Task: estimate the DFT-HSE06 result for a neutral As monovacancy (4-fold site) in As3 Cd2 K1 Mg2 [R-3m] (32-atom supercell, referenced to the pure elements) (remark: doubtful: it includes the strain energy of another functional's geometry).
Answer: energy of formation 2.44 eV

Q: What does DFT-HSE06 give for neutral interstitial Sb in ordered InP0.5Sb0.5 [Pm] (24-atom supercell, referenced to the pure elements) (remark: doubtful: it includes the strain energy of another functional's geometry)?
A: The energy of formation is 2.93 eV.

Q: What does MS-PBEl give for a neutral Sc interstitial in CaSc2In9 [P4/mmm] (24-atom cell, from the pure elements) (remark: doubtful: it includes the strain energy of another functional's geometry)?
A: The energy of formation is 1.93 eV.

Task: estimate the DFT-r2SCAN result for a neutral Sr monovacancy in rock-salt strontium sulphide (32-atom cell, S-rich growth conditions).
Answer: energy of formation 3.24 eV

Task: estimate the r²SCAN+rVV10 result for a neutral S monovacancy in Br1 Lu1 S1 [Pmmn] (24-atom supercell, referenced to the pure elements).
Answer: energy of formation 5.28 eV

Task: estimate the vdW-DF2 result for a neutral Cu interstitial in In3Ga2P5 [Imm2] (30-atom cell, from the pure elements) (remark: doubtful: it includes the strain energy of another functional's geometry).
Answer: energy of formation 2.55 eV

Q: What does DFT-HSE06 give for a neutral N interstitial in Ba1 Ge3 [I4/mmm] (32-atom supercell, referenced to the pure elements) (remark: doubtful: it includes the strain energy of another functional's geometry)?
A: The energy of formation is 1.17 eV.

Q: What does PET-MAD-S 1.6 (machine-learned potential) give for a neutral Ti monovacancy in Rh9 Ti2 Zn1 [P4/mmm] (48-atom supercell, referenced to the pure elements)?
A: The energy of formation is 5.11 eV.

Q: What does DFT-HSE06 give for a neutral Te-on-Sb antisite in Ag2 Sb1 Sn1 Te4 [P2/m] (32-atom supercell, referenced to the pure elements) (remark: doubtful: it includes the strain energy of another functional's geometry)?
A: The energy of formation is 0.71 eV.

Q: What does r²SCAN+D3(BJ)+SOC give for a neutral Ir monovacancy in Ir1 Rh1 W2 [I4/mmm] (32-atom supercell, referenced to the pure elements)?
A: The energy of formation is 4.37 eV.

Q: What does DFT-r2SCAN give for a neutral Si-on-Ge antisite (site 5 of 5) in Sn4SiGe5 [Cm] (30-atom cell, from the pure elements)?
A: The energy of formation is 0.18 eV.

Task: estimate the DFT-HSE06 result for a neutral La monovacancy in La1 O6 Y3 [R3] (70-atom supercell, referenced to the pure elements).
Answer: energy of formation 12.95 eV